| Crystal | Space group | Case | Functional | Remark | Result |
|---|---|---|---|---|---|
| Ga1 N1 | P63mc | recoil event initiated on the nitrogen sublattice, WZ, 4 bonds to Ga, 192-atom cell, 0 K, knock-on ≈3° off [10-10], 59° from head-on with a bonded atom, impact parameter b = 0.5 Å to Ga 3.7 Å ahead | r²SCAN molecular dynamics | not checked against measurements | stored energy of the relaxed damage for a recoil energy of 20.6 eV 8.15 eV |
| WS2 | - | recoiling S atom, 2H polytype, bonded to 3 W, 150-atom cell at 0 K, at r2SCAN+rVV10's lattice, kicked along [-0.18 -0.82 1 0.12], 50° from pointing at a bonded neighbour, on a line that passes 0.8 Å from the W atom 3.9 Å ahead | r²SCAN molecular dynamics | not checked against measurements | stored energy of the relaxed damage for a recoil energy of 11.9 eV 6.18 eV |